First-principles data

Crystal & Space group & System & Functional & Remark & Result \\
\hline
pyrochlore Sm$_{2}$Tc$_{2}$O$_{7}$ & - & - & r2SCAN & - & density 7.27 g/cm³; energy above competing phases -58 meV/atom \\
Sr2PtTiO5 & Pmm2 & - & HSE06 & - & magnetic moment 0.00 μB per atom \\
Cs$_{2}$NiO$_{2}$ (cesium nickel oxide) & R$\bar{3}$m & - & r2SCAN & - & density 3.69 g/cm³; energy above competing phases 42 meV/atom; cohesive energy 3.60 eV/atom \\
KCr(CO$_{3}$)$_{2}$ & R$\bar{3}$ & - & r2SCAN+U & the magnetic order is undecided & magnetic moment 0.30 μB per atom \\
Sr$_{3}$NiRhO$_{6}$ (strontium nickel rhodium oxide) & R$\bar{3}$c & - & r2SCAN+U & - & volume 13.3 Å³ per atom \\
Ba$_{3}$Co(CN)$_{3}$ & P6$_{3}$/m & - & PBE & - & formation energy -0.61 eV per atom \\
Ti$_{2}$RhIrBi$_{2}$ intermetallic & P$\bar{4}$m2 & - & r2SCAN+D4 & - & magnetic moment 0.00 μB per atom \\
Cs$_{2}$GeRnF$_{6}$ & I4/mmm & - & HSE06 & - & calculated least direct gap 7.04 eV \\
Rb$_{2}$MnClF$_{4}$ & P4/mmm & - & HSE06 & - & magnetic moment 0.00 μB per atom \\
Na$_{2}$Se$_{3}$ (sodium triselenide) & Cmc2$_{1}$ & - & HSE06 & - & calculated band gap 1.28 eV \\
Rb$_{2}$Au$_{2}$P$_{2}$Se$_{6}$ & C2/m & - & r2SCAN+rVV10 & - & formation energy -0.57 eV per atom \\
Ca$_{2}$Ni$_{4}$GaSi$_{3}$ (calcium nickel gallium silicide) & P4mm & - & r2SCAN & - & shear modulus 52 GPa; Young's modulus 134 GPa \\
SnBiAsTe & R-3m & - & r2SCAN+rVV10 & - & density 7.63 g/cm³; energy above competing phases 25 meV/atom; cohesive energy 3.03 eV/atom; states at Fermi level 0.03 per eV per atom \\
MoNi4Pd4 & I4/mmm & - & PBE & - & magnetic moment 0.08 μB per atom \\
RaS·2H$_{2}$O & P4mm & - & r2SCAN+rVV10 & - & magnetic moment 0.00 μB per atom \\
Sc2Se3 & Fddd & - & r2SCAN+rVV10 & - & magnetic moment 0.00 μB per atom \\
KAuSe (potassium gold selenide) & Cmcm & - & PBE & - & formation energy -0.76 eV per atom \\
MnS (manganese sulfide) & P$\bar{3}$m1 & - & PBE & - & calculated least direct gap 1.20 eV \\
MnCl & R-3m & - & PBE0 & - & formation energy -1.08 eV per atom \\
NiAuIn2 & P-3m1 & - & r2SCAN & - & formation energy -0.22 eV per atom \\
LiBaRh intermetallic & R$\bar{3}$m & - & r2SCAN & - & volume 34.3 Å³ per atom \\
BaCa$_{2}$Bi$_{2}$ intermetallic & P$\bar{3}$m1 & - & evGW0 & - & calculated band gap 1.97 eV \\
Ra2GaF7 & C2/m & metal: Li & r2SCAN+rVV10 & - & reduction limit against Li 2.50 V; capacity for Li of the first step of reduction 61 mAh/g \\
Rb3Au3As2 & R-3m & - & HSE06 & - & calculated least direct gap 1.89 eV \\